DFT results

BaInGeF (P4/nmm) by r2SCAN+rVV10 -> elastic constant (C11) 96.9 GPa, elastic constant (C12) 32.5 GPa, elastic constant (C13) 32.9 GPa, elastic constant (C33) 57.4 GPa, elastic constant (C44) 21.8 GPa, elastic constant (C66) 28.0 GPa